DFT results

Task: estimate the rev-vdW-DF2//PBE0-D3(BJ) result for the gas-phase reaction WOF4 → WOF3 + F.
Answer: heat of reaction, ΔH, at 298 K 573.0 kJ mol⁻¹

Task: estimate the ωB97M-V/SMD//B3LYP-D4 result for the intermediate in the aqueous cleavage of the Si-N bond of SiH(OH)2-NHSiH3 (a cluster model of silicon nitride) by acid hydrolysis with H3O⁺ (3 further explicit waters, etchant at 1 mol/L, associative path; at this point: adduct).
Answer: WBI of the Si–N bond to the leaving group 0.44, IAO partial charge of the central Si 1.61 e and IAO partial charge of the leaving nitrogen atom -0.94 e

Task: estimate the rev-vdW-DF2 result for the formation of Mo(NH)F$_{3}$* and F* from Mo(NH)F$_{4}$* on the Mo/N-terminated β-Mo$_{2}$N(001) slab (remark: this method missed its lab check).
Answer: E$_{a}$ from the adsorbed reactant 0.62 eV

Q: What does r2SCAN on HSE06 geometries give for a vacancy of N next to interstitial H in wurtzite GaN (space group P63mc) (charge +1, spin 1/2, about Cs symmetry, nucleus: N with 4 Ga at 1.90 to 1.95 Å, 4.76 Å from the atom with the most spin) (remark: this charge is never the stable one)?
A: The ¹⁴N quadrupole coupling constant e²qQ/h is 0.22 MHz and the atomic spin population (Voronoi partitioning) is 0.028 electrons.

Q: What does scalar-relativistic PBE0 give for a single gas-phase pair of neutral S and Ru atoms (lowest electronic state found, relative to the separate atoms) (remark: not checked against measurements)?
A: The two-body interaction energy at 0.6 Å separation is 738.8 eV, the two-body interaction energy at 0.7 Å separation is 448.8 eV, the two-body interaction energy at 0.8 Å separation is 277.9 eV, the two-body interaction energy at 0.9 Å separation is 168.2 eV, the two-body interaction energy at 1 Å separation is 100.9 eV and the two-body interaction energy at 1.1 Å separation is 61.08 eV.

Task: estimate the r2SCAN+rVV10 result for the etch step (*Si)2(*SiH)SiBr + HBr(g) → (*Si)2SiBr2 + *SiH2 (HBr breaking the Si-Si dimer bond) on Si(100)-(2×1), with one H on each dimer atom (1.18 nm² cell) (remark: not checked against measurements).
Answer: energy of the product state with respect to the non-interacting reactants -0.58 eV

Task: estimate the transition-state theory on rev-vdW-DF2//r2SCAN+rVV10 result for the reaction [C4H10O3P]* + Ru(tmm)(CO)3 → [C4H10O3P]Ru(tmm)(CO)2* + CO (Ru(tmm)(CO)3 = tricarbonyl(trimethylenemethane)ruthenium) at a full inhibitor layer of butylphosphonic acid (bound by BuPO3H2 + OH* → PC4H10O3* + H2O; 5.4 per nm²), less one molecule per cell, on amorphous Al$_{2}$O$_{3}$ film surface with an areal OH density of 7.2/nm² (1.11 nm² cell, gas at 10 Pa) (remark: not checked against measurements; one patch of a glass that a learned potential made; the reference layer relaxed to a lower form; the slab has a lower form; with estimated vibrations).
Answer: activation energy of the reaction from the adsorbed state, from the local Arrhenius slope at 250 °C 1.65 eV, log10[k(250 °C)/s⁻¹] for the adsorbed precursor state reacting -3.9, base-10 logarithm of the reverse rate coefficient in s⁻¹ at 250 °C 11.4, Arrhenius activation energy of the gaseous product's desorption step, 250 °C 0.29 eV, log10 of the first-order rate constant for desorption of the gaseous product in s⁻¹ at 250 °C 12.3 and log10 of the reaction probability at 250 °C -17.5

Q: What does r2SCAN+rVV10 give for a free-standing (010) film of 6 cation layers cut from monoclinic (P21/c) ZrO2 (with 2 × (O added as a peroxide) on each face per 27 Å² cell) (remark: not checked against measurements)?
A: The surface stress along the 5.13 Å cell edge (tensile positive) is -0.38 N/m, the diagonal component of the surface stress tensor perpendicular to the 5.13 Å lattice vector (tension taken as positive) is 4.27 N/m and the unsigned shear surface stress along the cell's 5.13 Å side is 0.99 N/m.

Q: What does r2SCAN+SOC + a Boltzmann size-effect model give for LuRh$_{3}$B$_{2}$ (space group #191) (averaged over orientations, single crystal with fully diffuse surfaces) (remark: not checked against measurements; its bulk resistivity comes from a calculation that missed its lab check)?
A: The resistivity at 295 K for a film thickness of 5 nm is 97.4 μΩ cm, the resistivity at 295 K for a film thickness of 10 nm is 81.6 μΩ cm, the resistivity at 295 K for a film thickness of 20 nm is 73.6 μΩ cm and the resistivity at 295 K for a film thickness of 50 nm is 69.0 μΩ cm.

Task: estimate the r2SCAN+SOC result for RuSn$_{2}$ (space group #140) (r2SCAN structure).
Answer: areal ballistic conductance for transport normal to the (001) plane 0.587 ×10¹⁵ S/m², areal ballistic conductance for transport normal to the (100) plane 0.724 ×10¹⁵ S/m², areal ballistic conductance for transport normal to the (110) plane 0.677 ×10¹⁵ S/m², areal ballistic conductance for transport normal to the (101) plane 0.657 ×10¹⁵ S/m² and areal ballistic conductance for transport normal to the (111) plane 0.655 ×10¹⁵ S/m²

Task: estimate the transition-state theory on r2SCAN+rVV10 result for the reaction N-H* + Ru(EtCp)2 → N-Ru(EtCp)* + EtCpH (Ru(EtCp)2 = bis(ethylcyclopentadienyl)ruthenium) on a-Si$_{2}$N$_{2}$O surface with 1.7 NH$_{2}$ nm⁻², 3.4 OH nm⁻² and 3.4 NH nm⁻² (1.18 nm² cell, gas at 10 Pa) (remark: this method missed its lab check on sticking probabilities; an upper limit; its edge-sharing tetrahedra may be unusually reactive; one patch of a glass that a learned potential made; the slab has a lower form; with estimated vibrations).
Answer: common logarithm of the net per-site reaction rate in s⁻¹ at 150 °C, competition from other reactions ignored -19.7, common logarithm of the net per-site reaction rate in s⁻¹ at 250 °C, competition from other reactions ignored -15.1, common logarithm of the net per-site reaction rate in s⁻¹ at 350 °C, competition from other reactions ignored -12.0 and common logarithm of the net per-site reaction rate in s⁻¹ at 450 °C, competition from other reactions ignored -10.2

Task: estimate the B2GP-PLYP-D3(BJ)//ωB97X-D3(BJ) result for dissociative electron capture by CF$_{3}$OH in the gas phase giving CF$_{3}$ + OH⁻ (parent molecule: trifluoromethanol) (remark: not checked against measurements).
Answer: thermochemical onset at 0 K 3.01 eV

Q: What does BEEF-vdW on rescaled rev-vdW-DF2 geometries give for the Sn_Si defect 1.9 Å beneath the Co/Si-terminated (110) surface of CoSi$_{2}$ (remark: the same calculation in rev-vdW-DF2 missed its lab check on pure metals)?
A: The substitutional energy of Sn at the Si site (reference states: crystalline α-Sn and Si) is 1.62 eV and the segregation energy relative to the equivalent site 3.8 Å below the surface (negative if this site is favored) is -0.10 eV.

Q: What does rev-vdW-DF2//PBE0-D3(BJ) give for the gas-phase reaction Al(C2H5)Br2 → Al(CH2)Br2 + CH3 (remark: not checked against measurements)?
A: The heat of reaction, ΔH, at 298 K is 347.5 kJ mol⁻¹.

Task: estimate the ωB97M-V//ωB97X-D3(BJ) result for gaseous Ru(Me-amd)2⁻ (anion of: bis(N,N'-dimethylacetamidinato)ruthenium) (remark: more diffuse functions might bind the anion more).
Answer: spin multiplicity of the ground state 2

Task: estimate the r2SCAN result for the I$_{1}$ stacking fault on (0001) in osmium (space group #194) (under 3% compressive strain along the plane's normal, counting the work against that constant stress) (remark: not checked against measurements).
Answer: fault energy per unit area 543 mJ/m²

Task: estimate the LC-ωPBE-D3(BJ)/SMD//B3LYP-D4 result for the aqueous-phase attack of the HF$_{2}$⁻ ion that cleaves the Si–N bond of Si(NH$_{2}$)$_{3}$-NHSiH$_{3}$ (a cluster representing silicon nitride) (3 further explicit waters, etchant at 1 mol/L, associative path) (remark: this method missed its lab check).
Answer: G(reactant complex) − G(separated reactants) at 25 °C 15.0 kJ mol⁻¹, Gibbs free energy of the first transition state (Si-F bond formation) relative to the separated reactants at 25 °C 30.3 kJ mol⁻¹, ΔG(INT1, adduct) at 25 °C relative to separated reactants -21.8 kJ mol⁻¹, ΔG(IM2) relative to isolated reactants (adduct, T = 25 °C) 32.2 kJ mol⁻¹, ΔG(TS3, H transfer) vs. separated reactants at 25 °C 37.8 kJ mol⁻¹ and Gibbs energy of the third reaction intermediate (adduct) minus the summed Gibbs energies of the individual reactants at 25 °C 10.4 kJ mol⁻¹

Task: estimate the r2SCAN result for an O atom (bonded to 1 In, 1 Ga and 1 Zn; 3.60 Å from the defect) at interstitial H (charge -1; as a hydroxyl; nearest metals Zn at 2.5 Å, Zn at 2.5 Å, In at 2.6 Å, Ga at 2.7 Å and Ga at 2.9 Å) in InGaZnO$_{4}$ (amorphous, low density, 5.53 g/cm³) (remark: such values missed their lab check; a learned potential made the glass; metals trap two of the electrons, and in HSE06 such forms are almost never as stable as charge +1).
Answer: ¹⁷O quadrupole coupling constant (C_Q) 5.73 MHz and asymmetry η$_{Q}$ of the quadrupole coupling tensor 0.43

Q: What does BEEF-vdW on rescaled rev-vdW-DF2 geometries give for W substituting for one Sc atom in the outermost atomic layer of Sc-terminated ScSi(010) (axes c < a < b) (remark: the same calculation in rev-vdW-DF2 missed its lab check on pure metals)?
A: The energy to replace one scandium atom with tungsten using the elemental solids as reservoirs is 2.46 eV.

Task: estimate the rev-vdW-DF2 result for the CHOH* fragmentation step giving CH* + OH* on a θ-CuAl$_{2}$(001) slab terminated by Al.
Answer: C-O separation at the saddle point for the dissociating bond 1.97 Å, absolute value of the transition-state imaginary frequency, frozen slab 417 1/cm, net Bader charge of the adsorbate at the transition state -1.90 e and ZPE difference between transition state and initial state -0.08 eV

Q: What does LAK on r2SCAN geometries give for an O atom (bonded to 3 In and 1 Zn; 2.63 Å from the defect) at an O vacancy holding one H (charge -1; as H on metal; the missing O was bonded to 1 In, 1 Ga and 2 Zn; nearest metals Zn at 1.9 Å, Ga at 1.9 Å, In at 2.2 Å, Zn at 2.3 Å and Zn at 3.4 Å) in non-crystalline In–Ga–Zn oxide with [In]:[Ga]:[Zn] = 5:1:6 (remark: such values missed their lab check; a learned potential made the glass; it may ionize in a larger cell; metals trap two of the electrons, and in HSE06 such forms are almost never as stable as charge +1)?
A: The ¹⁷O quadrupole coupling constant (C_Q) is 2.55 MHz.

Task: estimate the HSE06 + Boltzmann transport with a constant mean free path result for Zr$_{2}$Cu (space group #12) (r2SCAN structure, axes b < c < a) (remark: not checked against measurements).
Answer: transverse ordinary magnetoresistance Δρ/ρ$_{0}$ (three-axis mean, B × mean free path = 100 T·nm) 1.9 %, transverse ordinary magnetoresistance Δρ/ρ$_{0}$ (three-axis mean, B × mean free path = 1000 T·nm) 49 %, orbital LMR at B × MFP = 100 T nm (mean of three axes) 1.1 % and orbital LMR at B × MFP = 1000 T nm (mean of three axes) 24 %

Q: What does r2SCAN-D4//ωB97X-D3(BJ) give for F⁻ production by DEA to gas-phase AlF$_{3}$(CO) with AlF$_{2}$(CO) as the neutral fragment (remark: not checked against measurements)?
A: The thermochemical onset at 0 K is 3.26 eV.

Task: estimate the LAK on r2SCAN geometries result for an O atom (bonded to 1 In, 1 Ga and 2 Zn; 3.13 Å from the defect) at an O vacancy holding one H (charge -1; as H on metal; the missing O was bonded to 2 In and 2 Zn; nearest metals Zn at 1.5 Å, In at 2.1 Å, In at 2.2 Å, Zn at 2.4 Å and In at 3.4 Å) in amorphous In-Ga-Zn oxide (In:Ga:Zn = 2:1:1) (remark: such values missed their lab check; a learned potential made the glass; it may ionize in a larger cell; metals trap two of the electrons, and in HSE06 such forms are almost never as stable as charge +1).
Answer: ¹⁷O quadrupole coupling constant (C_Q) -1.80 MHz

Q: What does optB88-vdW//rev-vdW-DF2 give for the reaction NbCp(CO)4(g) + 2 SiHCl3(g) + 17/6 H2(g) → NbSi2(s) + 5/3 CH3CCH(g) + 4 CO(g) + 6 HCl(g) (remark: this method missed its lab check, putting depositions too far uphill)?
A: The electronic energy of reaction is 9.39 eV, the free energy change of the reaction at 200 °C, 1 bar of each gas is 4.92 eV, the free energy change of the reaction at 300 °C, 1 bar of each gas is 4.03 eV and the free energy change of the reaction at 400 °C, 1 bar of each gas is 3.16 eV.

Q: What does DD-PBE0 on HSE06 geometries give for Cu on Hf's site in monoclinic HfO2 (space group P21/c) (charge -1, spin 1, about C1 symmetry) (remark: the ground state is unsure)?
A: The net unpaired spin on all copper atoms combined is 1.02 electrons, the net unpaired spin on all hafnium atoms combined is 0.01 electrons and the net unpaired spin on all oxygen atoms combined is 0.98 electrons.

Q: What does r2SCAN+rVV10 on r2SCAN geometries give for an extra Ru atom in amorphous Zn2SiO4 (charge +4, Fermi level at mid-gap, mean over cells' lowest sites) (remark: not checked against measurements; a learned potential made the glass)?
A: The E$_{sol}$ (ref. bulk Ru) is 3.16 eV and the solution energy relative to an isolated Ru atom is -3.51 eV.

Task: estimate the r2SCAN result for B on the Sn site (BSn) in rutile tin(IV) oxide (space group #136) (charge -1, B relaxed off the site, like an interstitial beside a vacancy).
Answer: shortest B–O distance among the neighbors of B and of its initial site 1.41 Å, longitudinal spring constant between boron and its nearest oxygen atom among the neighbors of its relaxed and initial positions 18.2 eV/Å², boron–oxygen separation (2nd–3rd closest O atoms neighbouring B or its initial position) 1.42 Å, spring constant for stretching between boron and each of the 2nd through 3rd closest oxygen atoms adjacent to it or to its initial position 16.1 eV/Å², length of the 4th to 5th shortest B···O contacts among O atoms neighboring B or its site before relaxation 2.86 Å and B–O bond-stretching force constant (4th to 5th closest O atoms among the neighbours of B and of its original site) -1.0 eV/Å²

Q: What does r2SCAN+rVV10//rev-vdW-DF2 give for NH3 adsorbed on Ru(10-15) precovered with 8.9 O per nm² (1.35 nm² cell) (remark: the same calculation in rev-vdW-DF2 missed its lab check on clean surfaces; the layer rearranges into a higher form than its reference, and a lower one may exist; the search may have missed a lower arrangement of the layer)?
A: The surface binding energy of the adsorbate, E$_{b}$ (negative if bound) is -1.68 eV and the change in adsorption energy relative to the clean surface (positive = weaker binding) is -0.19 eV.

Task: estimate the ωB97M-V//ωB97X-D3(BJ) result for gaseous LaI2(OH) (name: hydroxodiiodolanthanum) (remark: not checked against measurements).
Answer: first vertical ionization energy 9.26 eV, ionization energy (adiabatic, cation rearranged) 8.30 eV and EA_adiab 1.20 eV

Q: What does r2SCAN give for an O atom (bonded to 2 In and 1 Zn; 3.97 Å from the defect) at an O vacancy holding two H (charge +2; as one H on metal and a hydroxyl; the missing O was bonded to 2 In and 1 Ga; nearest metals Ga at 1.9 Å, In at 2.1 Å, In at 2.2 Å, Ga at 3.2 Å and Ga at 3.2 Å) in non-crystalline In–Ga–Zn oxide with [In]:[Ga]:[Zn] = 1:3:2 (remark: not checked against measurements; a learned potential made the glass; without the cell's charged background, about 0.2 eV higher per unit of positive charge; with the core hole its sign may differ)?
A: The ΔE$_{B}$(O 1s, initial state) with respect to the pristine-film O average is -0.18 eV and the initial-state O 1s core-level binding energy shift relative to the same atom in the defect-free structure is 0.11 eV.

Task: estimate the scalar-relativistic r2SCAN result for a single gas-phase pair of neutral Ge and Lu atoms (lowest electronic state found).
Answer: highest occupied one-electron energy level at an internuclear separation of 0.8 Å -4.60 eV, highest occupied one-electron energy level at an internuclear separation of 0.9 Å -3.93 eV, highest occupied one-electron energy level at an internuclear separation of 1 Å -3.28 eV, highest occupied one-electron energy level at an internuclear separation of 1.1 Å -3.93 eV, highest occupied one-electron energy level at an internuclear separation of 1.2 Å -3.98 eV and highest occupied one-electron energy level at an internuclear separation of 1.3 Å -4.02 eV